r2SCAN meta-GGA gives Hf₃C₂As (P6₃/mmc) a calculated energy band gap of 0.00 eV. r2SCAN meta-GGA gives ordered Rb₀.₅K₀.₅F₃ (C2/m) a m_e*[010] of 0.11 m_0.